the aqueous scission of the scandium–nitrogen bond in Sc(OH)₂(H₂O)-NHSc(OH)₂(H₂O) (a molecular model for ScN) by HF in the presence of H₃O⁺ (1 M pre-complexed etchant, +3 explicit H2O, new metal-ligand bond forms first) was studied in ωB97M-V/SMD//B3LYP-D4 (remark: this method missed its lab check; includes the metal's uptake of water; the metal may hold too few waters; forms with a further bridge, which can be much lower, were left out), where its activation free energy from the separated reactants to the first transition state (Sc–F bond formation) at 25 °C equals -144.2 kJ/mol, its free energy at 25 °C of the intermediate with the bond unbroken and a new non-aqua ligand on the metal centre, relative to the isolated reactants equals -206.4 kJ/mol, its Gibbs free energy of TS2 (Sc–N bond cleavage with H transfer) relative to the separated reactants at 25 °C equals -152.5 kJ/mol and its Gibbs energy ΔG of the post-reactive complex relative to the reactants at infinite separation (25 °C) equals -273.0 kJ/mol. Within r²SCAN+rVV10, Hf-substituted wurtzite Al₀.₇₅Sc₀.₂₅N (cation-site fraction 6.25%) with compensating cation vacancies (cation-site fraction 2.08%) ((0001)-oriented film at -3% epitaxial strain, biaxial, one Al₃₂Sc₁₂Hf₃N₄₈ special quasirandom structure, uniform switching through the hexagonal layered (h-BN-type) phase) is found to have a volume per cation site (TS) of 20.54 Å^3, a ratio of lattice constants c/a at the transition state of 1.481 and a calculated band-gap energy (at the transition state) of 2.21 eV. An ordered monolayer of the sulfonic acid C8H18O3S (R-SO3H → RSO3* + H*, R = octyl, H* on a surface anion) on adsorbate-free β-phase Ga₂O₃(010) (1.46 molecules/nm², 1 per cell) was studied in rev-vdW-DF2 (remark: this kind of calculation missed its lab check), where its film thickness from the topmost atom of the uncoated substrate to the topmost atom of the monolayer, ignoring hydrogen equals 3.4 angstrom. Within r²SCAN with half a core hole, an O atom (neighbours Zn at 1.83 Å (which has 3 O), In at 2.15 Å (6 O), In at 2.20 Å (6 O)) in low-density amorphous InGaZnO₄ (4.75 g/cm³) (quenched structure 8, no defects, broadening of 1 eV, energy axis shifted so the ZnO peak matches experiment) (remark: not checked against measurements; a learned potential made the glass) is found to have an O K-edge σ_abs at peak 1 of 4 of 1.06 Mb, a cross section at the 2nd of 4 maxima in the O K-edge NEXAFS of 0.92 Mb, a σ_abs at the 3rd of 4 O K-edge peaks of 0.63 Mb and a σ_abs at the 4th of 4 O K-edge maxima of 0.54 Mb. The band of the Si-O stretch of OH bonded to Si (mixed with the bend of OH bonded to Si; motion of the slab's own bonds; 7 modes per cell) at the reacting site after the step O-MoOCl3* + NH3 → O-MoOCl2(NH2)* + HCl (earlier: MoOCl4 binds at O-H and loses Cl as HCl) on low-cristobalite SiO₂(101) (single-silanol coverage: 4.9 nm⁻²) (simulation cell of 1.6 nm²) was studied in rev-vdW-DF2 (remark: not checked against measurements; the product may have lower forms), where its IR band intensity per simulation cell (electric field along the surface normal) equals 250 km/mol. Within RPBE, a single P adatom on Rh(110) (remark: the same calculation in r2SCAN+rVV10 missed its lab check on barriers) is found to have an Ed (hopping, easiest direction) of 0.254 eV and an activation energy for surface diffusion by hopping, second-lowest-barrier direction of 0.999 eV. The ligand transfer F* + Si(CH3)3(NMe2) → NMe2* + SiF(CH3)3, which hands NMe2 to a top Sc atom (originally bonded to 5 F) on five-coordinate site of ScF₃(100) (cell area 1.62 nm²) was studied in r²SCAN+rVV10 (remark: the product has a lower form), where its difference in zero-point vibrational energy between the separated products and the separated reactants equals 0.01 eV. Within r²SCAN+rVV10//rev-vdW-DF2, O adsorbed as a single atom on IrAl(110) with Al/Ir termination and 11.7 Al per nm² preadsorbed (A = 1.02 nm²) (remark: the same calculation in rev-vdW-DF2 missed its lab check on clean surfaces) is found to have a formation energy w.r.t. H₂O(g) + H₂(g) of -2.08 eV and an adsorption energy penalty vs. the clean surface (positive = weaker binding) of -1.72 eV. cyclo[C(CH3)(NCH3)N(CH3)SiH2] adsorbed on Ni/Si-terminated NiSi(010) (axes b < a < c) was studied in rev-vdW-DF2 (remark: this method missed its lab check; a bond is so stretched that an adsorbate may be little more than its pieces; some starts fell apart, so it may be short-lived), where its formation energy referenced to gas-phase CH₄, NH₃, SiH₄ and H₂ equals 2.65 eV. Within LAK on r²SCAN geometries, an In atom (bonded to 5 O; 2.91 Å from the defect) at an O vacancy (charge +2; the missing O was bonded to 3 Ga; nearest metals Ga at 1.6 Å, Ga at 2.0 Å, Ga at 2.1 Å, In at 2.9 Å and Ga at 3.6 Å) in amorphous indium-gallium oxide (1:5 In:Ga) (remark: such values missed their lab check, which had only other elements; a learned potential made the glass) is found to have a ¹¹⁵In C_Q of 249 MHz. A Ga vacancy with added H (charge +1; spin moment 1 μB; 1.4 Å into the amorphous InGa3Zn2O8 from the interface; nearest its centre are In at 0.9 Å, O at 1.3 Å and H at 1.9 Å) in a stack of amorphous HfO2 on amorphous InGa3Zn2O8 was studied in PBEsol on HSE06 geometries (remark: atoms' shifts narrowly missed their lab check; one small model of the interface; includes a wider rearrangement of the stack; atoms move off their sites; the passivant doesn't stay bonded at the defect), where its defect-induced initial-state Hf 4f CLS of a single atom at 2.5 Å from the centre of the defect equals 0.23 eV, its initial-state contribution to the defect-induced O 1s binding-energy shift ΔEB of an individual atom 3.0 Å from the defect center (algebraically lower of 2 distinct shifts at that distance) equals -0.58 eV, its defect-induced initial-state O 1s binding-energy shift for one atom 3.0 Å from the defect center (higher-valued of 2 site types at that distance) equals 3.43 eV, its defect-induced initial-state Zn 2p CLS of a single atom at 3.0 Å from the centre of the defect equals 0.08 eV, its defect-induced initial-state Ga 2p CLS of a single atom at 3.3 Å from the centre of the defect equals -0.26 eV and its initial-state contribution to the defect-induced Zn 2p binding-energy shift ΔEB of an individual atom 3.4 Å from the defect center (algebraically lower of 2 distinct shifts at that distance) equals -0.65 eV. Within HSE06-D3(BJ)//r²SCAN+rVV10, the etch step H(g) → H (on the site's neighbour Si), with the surface's Si-Si parted (the first reaction of H• near the Si-Si back bond of (*Si)2(*SiH)SiH; biaxially strained by +2%) on Si(100)-(2×1):H with one H per dimer atom (in-plane cell area of 1.23 nm²) (remark: not checked against measurements) is found to have a ΔE (separated reactants → product) of -1.00 eV. Within HSE06 ΔSCF on r²SCAN+rVV10 geometries, a surface Ga atom (bonded to 3 N, and to O of the adsorbate; 0.1 Å below the adsorbate-free surface's top heavy atom; one of 5 alike) beside reacted W(CO)6 (split into C6O5W (on Ga and N) and O (on Ga)) on bare (10-10) face of GaN (θ = 1.01 nm⁻²) (remark: its lab check passed, but had no case like this; other products may be lower) is found to have a Ga 2p3/2 core-level shift with respect to the substrate line of 0.54 eV. Within DFT-PBEsol, a supported Ir_3 cluster on Mo(110) with a half-monolayer (2×1) adlayer of O in 3-fold hollows (lowest-energy structure found, surface reactions included) (remark: the same calculation in r2SCAN+rVV10 missed its lab check; may include a change of the surface itself; it reacts with the surface, and a lower structure may well be missing) is found to have an Eb = [n E_adatom/slab − E_cluster/slab − (n − 1) E_slab]/n of 0.62 eV. B migration by the interstitial mechanism in Ti2CN (space group I41/amd) was studied in PBEsol on rescaled r²SCAN geometries (remark: not checked against measurements), where its activation energy for migration in the (001) plane neglecting zero-point energy equals 1.32 eV and its diffusion barrier in the (001) plane with r2SCAN zero-point correction equals 1.31 eV. Within PBEsol ΔSCF on r²SCAN+rVV10 geometries, an N atom (in a molecule with no bond to the surface; bonded to 2 C and Si) of intact adsorbed SiH3(NiPr2) on clean Ir(111) (θ = 0.98 nm⁻²) (remark: its lab check passed, but had no case like this; at best metastable, as a reacted form is lower) is found to have a BE(N 1s) relative to the Fermi edge with single-line experimental calibration of 397.50 eV.